Calculated properties

[r2SCAN+U] Sr3Mn2GaO9 (P-3m1): Vzz(Mn) = -0.08 ×10²¹ V/m², EFG asymmetry (Mn) = 0.00, unsigned quadrupole coupling constant (QCC) of Mn = 0.600 MHz, highest Mn NQR frequency = 0.180 MHz, Vzz(Ga) = -0.06 ×10²¹ V/m², EFG asymmetry (Ga) = 0.00
[DFT (r2SCAN)] Y2Ni3PdSi4 (P-4m2): Vzz(Y) = 2.64 ×10²¹ V/m², EFG asymmetry (Y) = 0.01, Vzz(Pd) = -0.60 ×10²¹ V/m², EFG asymmetry (Pd) = 0.00, unsigned quadrupole coupling constant (QCC) of Pd = 9.60 MHz, highest Pd NQR frequency = 2.88 MHz
[DFT (r2SCAN)] NaAgUS3 (P21/m): Vzz(Na) = 0.39 ×10²¹ V/m², EFG asymmetry (Na) = 0.13, unsigned quadrupole coupling constant (QCC) of Na = 0.974 MHz, highest Na NQR frequency = 0.489 MHz, Vzz(Ag) = -5.94 ×10²¹ V/m², EFG asymmetry (Ag) = 0.25
[DFT (r2SCAN)] Sc4PdCu2Al (R-3m): Vzz(Pd) = 0.03 ×10²¹ V/m², Vzz(Cu) = 0.74 ×10²¹ V/m², EFG asymmetry (Cu) = 0.00, unsigned quadrupole coupling constant (QCC) of Cu = 3.91 MHz, highest Cu NQR frequency = 1.96 MHz, Vzz(Al) = -0.67 ×10²¹ V/m²
[r2SCAN+rVV10] CsPbVS4 (P21/m): Vzz(Cs) = 4.03 ×10²¹ V/m², EFG asymmetry (Cs) = 0.34, unsigned quadrupole coupling constant (QCC) of Cs = 0.335 MHz, highest Cs NQR frequency = 0.071 MHz, Vzz(Pb) = 19.3 ×10²¹ V/m², EFG asymmetry (Pb) = 0.43
[DFT (r2SCAN)] RaCu2O4 (I41/a): Vzz(Ra) = 20.7 ×10²¹ V/m², EFG asymmetry (Ra) = 0.00, Vzz(Cu) = -10.3 ×10²¹ V/m², EFG asymmetry (Cu) = 0.23, unsigned quadrupole coupling constant (QCC) of Cu = 54.6 MHz, highest Cu NQR frequency = 27.5 MHz
[DFT (r2SCAN)] AgAuGa2S4 (I-4): Vzz(Ag) = 4.89 ×10²¹ V/m², EFG asymmetry (Ag) = 0.00, Vzz(S) = -7.70 ×10²¹ V/m², EFG asymmetry (S) = 0.69, unsigned quadrupole coupling constant (QCC) of S = 12.9 MHz, highest S NQR frequency = 6.96 MHz
[DFT (r2SCAN)] Zr3Ag2 (I4/mmm): Vzz(Ag) = -4.47 ×10²¹ V/m², EFG asymmetry (Ag) = 0.00
[DFT (r2SCAN)] Sc4Ru2In5 (P2/m): Vzz(Ru) = -7.86 ×10²¹ V/m², EFG asymmetry (Ru) = 0.59, unsigned quadrupole coupling constant (QCC) of Ru = 87.4 MHz, highest Ru NQR frequency = 24.7 MHz
[DFT (r2SCAN)] La5Rh2In2 (Cmce): Vzz(Rh) = -16.2 ×10²¹ V/m², EFG asymmetry (Rh) = 0.61, Vzz(In) = 15.1 ×10²¹ V/m², EFG asymmetry (In) = 0.28, unsigned quadrupole coupling constant (QCC) of In = 281 MHz, highest In NQR frequency = 46.6 MHz
[r2SCAN+rVV10] C8H14INO2Si (P2_1): Vzz(I) = 5.15 ×10²¹ V/m², EFG asymmetry (I) = 0.70, unsigned quadrupole coupling constant (QCC) of I = 85.7 MHz, highest I NQR frequency = 23.8 MHz
[DFT (r2SCAN)] Ag6S2F (C2/m): Vzz(S) = 5.09 ×10²¹ V/m², EFG asymmetry (S) = 0.61, unsigned quadrupole coupling constant (QCC) of S = 8.54 MHz, highest S NQR frequency = 4.53 MHz, Vzz(F) = -4.30 ×10²¹ V/m², EFG asymmetry (F) = 0.02
[DFT (r2SCAN)] Y3GeN (Cmcm): Vzz(Ge) = 6.57 ×10²¹ V/m², EFG asymmetry (Ge) = 0.26, unsigned quadrupole coupling constant (QCC) of Ge = 31.1 MHz, highest Ge NQR frequency = 5.16 MHz, Vzz(N) = 0.68 ×10²¹ V/m², EFG asymmetry (N) = 0.91
[r2SCAN+rVV10] CsCaAsI6 (P312): Vzz(Cs) = -4.12 ×10²¹ V/m², EFG asymmetry (Cs) = 0.00, unsigned quadrupole coupling constant (QCC) of Cs = 0.342 MHz, highest Cs NQR frequency = 0.073 MHz, Vzz(Ca) = 0.45 ×10²¹ V/m², EFG asymmetry (Ca) = 0.00
[r2SCAN+rVV10] InV4Te8 (F-43m): Vzz(In) = 1.11 ×10²¹ V/m², EFG asymmetry (In) = 0.00, unsigned quadrupole coupling constant (QCC) of In = 20.8 MHz, highest In NQR frequency = 3.47 MHz, Vzz(V) = 3.79 ×10²¹ V/m², EFG asymmetry (V) = 0.14
[DFT (r2SCAN)] Fe2IrSi (P4mm): Vzz(Si) = -1.46 ×10²¹ V/m², EFG asymmetry (Si) = 0.00